The (110) facet of Zr-Ta-Rh compound Zr2Ta2Rh [No. 139] (4.7 Å film) was studied in vdW-DF-C09, where its average DOS within approximately ±0.2 eV of the Fermi level equals 1.317 states/eV per atom.

Within HSE, the (010) surface of KSr2RuO5 [Immm] (12.2 Å film) (remark: not the ground state; doubtful) is found to have a CBM depth below vacuum of 4.5 eV.

A neutral hydrogen interstitial defect in dihafnium nitride (Hf2N) [No. 58] (24-atom cell) was studied in HSE, where its average DOS within approximately ±0.4 eV of the Fermi level equals 0.294 states/eV per atom.

Within GGA-PBEsol, Pd3Te2 [Cmcm] is found to have an average DOS within approximately ±0.4 eV of the Fermi level of 0.531 states/eV per atom.

A lead-for-silicon substitution in chalcopyrite magnesium silicon phosphide (1 in 10) was studied in HSE, where its unit cell dimension a equals 5.733 angstrom, its lattice parameter c equals 10.36 angstrom, its ⟨d_NN⟩ (dopant site, 4-fold coordination) equals 2.564 angstrom and its relative change in volume per atom equals 2.321 %.

Within r²SCAN, copper manganese telluride (CuMnTe2) [No. 115] is found to have a heat of formation of -0.3 eV per atom.

A sheet of CoO8Cl2 [No. 148] (1 layer) was studied in rVV10, where its VBM depth below vacuum equals 7.4 eV.

The (11-20) facet of Co-Pd-Ni compound Co3PdNi2 [No. 187] (6.3 Å film) was studied in r²SCAN, where its total magnetic moment per atom equals 1.3 μB/atom.